Simulation summary

crystal & symmetry & method & spin splitting of the valence band [meV] & valence-band linear Rashba/Dresselhaus spin-splitting coefficient [eV Å] & spin splitting of the conduction band [meV] & CB spin-splitting coefficient α [eV Å] \\
\hline
C5H11N13O7 & P-1 & r²SCAN + SOC & 0.00 & 0.00 & 0.00 & 0.00 \\